Computed values

Within r²SCAN, a neutral platinum antisite on the scandium site (Pt_Sc) in ScPtPdNi in No. 47 (32-atom cell, μi = μi(pure element)) is found to have an E_form of 3.4 eV.
Within OFR2, a neutral scandium antisite on the palladium site (Sc_Pd) in ScPdGa₅ in No. 123 (28-atom cell, μi = μi(pure element)) (remark: doubtful: it includes the strain energy of another functional's geometry) is found to have an E_form of 1.9 eV.
A neutral tellurium vacancy (V_Te) (site 1 of 5) in Cd₄Hg₂SeTe₅ in No. 156 (36-atom cell, μi = μi(pure element)) was studied in optB88-vdW (remark: doubtful: it includes the strain energy of another functional's geometry), where its E_form equals 0.9 eV.
A neutral hafnium vacancy (V_Hf) (site 3 of 4) in Hf₄Zr₂C₃N₃ in No. 25 (24-atom cell, μi = μi(pure element)) was studied in LDA (remark: doubtful: it includes the strain energy of another functional's geometry), where its E_form equals 7.3 eV.
A neutral Se vacancy in Cr2S3Se in P3m1 (24-atom cell, from the pure elements) was studied in vdW-DF-C09 (remark: doubtful: it includes the strain energy of another functional's geometry), where its E_form equals 2.3 eV.
Within GGA-PBEsol, a neutral Eu-on-Pt antisite in EuPt2Si2 in Fmmm (30-atom cell, from the pure elements) is found to have an E_form of 2.5 eV.
Neutral interstitial hydrogen (Hᵢ) in Y₃PtZn₂ in No. 164 (36-atom cell, μi = μi(pure element)) was studied in mBEEF (remark: doubtful: it includes the strain energy of another functional's geometry), where its E_form equals 0.0 eV.
Within r²SCAN, a neutral sulfur vacancy (V_S) (site 3 of 5) in Cd₄Zn₃S₅Te₂ in No. 160 (42-atom cell, μi = μi(pure element)) is found to have an E_form of 3.0 eV.
A neutral gallium vacancy (V_Ga) (5-fold site) in SrNiGa₃ in No. 107 (25-atom cell, μi = μi(pure element)) was studied in WC (remark: doubtful: it includes the strain energy of another functional's geometry), where its E_form equals 1.6 eV.
Within r²SCAN, a neutral Sr vacancy in Sr2Pd3AuGa4 in P-4m2 (30-atom cell, from the pure elements) is found to have an E_form of 3.3 eV.
Within r²SCAN, neutral interstitial hydrogen (Hᵢ) in V₅Ga₃ in No. 119 (32-atom host supercell, V-rich regime) (remark: doubtful: the cell's symmetry or starting geometry may have kept it from a lower structure) is found to have an E_form of 0.4 eV.
Within HSE06, a neutral nitrogen vacancy (V_N) (site 3 of 5) in Ga₆N₅As in No. 8 (24-atom cell, μi = μi(pure element)) (remark: doubtful: it includes the strain energy of another functional's geometry) is found to have an E_form of 3.2 eV.